Simulation summary

gas-phase dissociative ionization e⁻ + SnMe2(OH)2 → SnMe2(OH)⁺ + OH + 2 e⁻ / PBE0-D3(BJ)//ωB97X-D3(BJ) (remark: not checked against measurements) / thermochemical threshold at 0 K: 10.51 eV
protolytic cleavage of a ligand from TiI4 by (CH3)3CNH2 yielding Ti((CH3)3CNH)I3 and HI in the gas phase / transition-state theory with Eckart tunneling on ωB97M-V//ωB97X-D3(BJ) (remark: this method missed its lab check on rates) / log10 of the ratio of reaction rate to collision rate at 100 °C in the high-pressure limit: -11.6 / log10 of the ratio of reaction rate to collision rate at 200 °C in the high-pressure limit: -10.3 / log10 of the ratio of reaction rate to collision rate at 300 °C in the high-pressure limit: -9.5 / log10 of the ratio of reaction rate to collision rate at 400 °C in the high-pressure limit: -8.9